Simulation summary

CoPt$_{3}$ (Pm$\bar{3}$m), cobalt-site iron, substituted fraction x = 1/8
functional: HSE06
remark: doubtful: it includes the strain energy of another functional's geometry
substitution energy E$_{sub}$: -0.3 eV

(11$\bar{2}$0) KCaBiI$_{6}$ surface (P312), 15.8 Å thick film
functional: HSE06
surface formation energy: 0.1 J/m2

Zr$_{5}$Ge$_{3}$N (P6$_{3}$/mcm), nitrogen-site phosphorus, substituted fraction x = 1/4
functional: r²SCAN
substitution energy E$_{sub}$: 1.5 eV

(100) Hg$_{2}$ZnSTe$_{2}$ surface (I$\bar{4}$m2), 6.5 Å thick film
functional: r²SCAN+D3(BJ)-ATM
surface formation energy: 0.3 J/m2

Pd$_{7}$Te (Fm$\bar{3}$m), palladium-site platinum (next to 10 Pd and 2 Te), 3.57% Pt-doped
functional: r²SCAN
unit-cell parameter a: 7.948 Å
doped-site bond distance d$_{avg}$, averaged over the 12 nearest neighbours: 2.812 Å
volume change per atom: 0.042 %

La$_{6}$Co$_{2}$N (C2/m)
functional: r²SCAN
mean density of states in a window of roughly ±0.2 eV centred on E$_{F}$: 0.838 states/eV per atom

Zr$_{4}$SiC$_{2}$ (P2$_{1}$/m), neutral silicon antisite on the carbon site, relative to the pure elements, supercell of 28 atoms
functional: HSE06
remark: doubtful: it includes the strain energy of another functional's geometry
defect formation enthalpy ΔH$_{f}$: 1.7 eV

K$_{2}$TiS$_{3}$ (C2/c), neutral vacant titanium site, relative to the pure elements, supercell of 24 atoms
functional: AM05
remark: doubtful: it includes the strain energy of another functional's geometry
defect formation enthalpy ΔH$_{f}$: 5.6 eV